Crystal	Symmetry	Method	Remark	Formation enthalpy [eV/atom]
Pt2AuAl	P4/mmm	MACE-MPA-0 (machine-learned potential)	-	-0.6
CoFeTiGe	F-43m, #216	r2SCAN	-	-0.4
yttrium niobate	P-4m2, #115	r2SCAN	-	-3.3
Sc2BiSbO6	R3	PBEsol	-	-2.4
Ga2Mn5Si	I4/mmm, #139	PBEsol	doubtful: the cells may be in different spin or electronic states, so their differences needn't come from the stated change	-0.2
PtPdV6	Pm-3, #200	LDA	doubtful: it includes the strain energy of another functional's geometry	-0.3
Al4Co2AgRu	I4/mmm, #139	r2SCAN	-	-0.4
ScInAlN3	P3m1	PBEsol	-	-1.0
Pt2Nb3Ti3	Pmm2, #25	r2SCAN	-	-0.6
Y3MnAl3Pb2	P-62m	LDA	doubtful: it includes the strain energy of another functional's geometry	-0.4
Sr4Au3Sb	I4/mmm	LDA	-	-0.8
YScTl2Te4	P2/m	MS1	-	-1.0
Ni7V	P-6m2, #187	AM05	doubtful: it includes the strain energy of another functional's geometry	-0.1
Mo15Ta	Pm-3m, #221	HSE06	-	0.0
ScCuS2O8	C2/m	TPSS	doubtful: it includes the strain energy of another functional's geometry	-1.7
C6H12Cl2HgN4Se3	P-1	r²SCAN+D3(BJ)	-	-0.2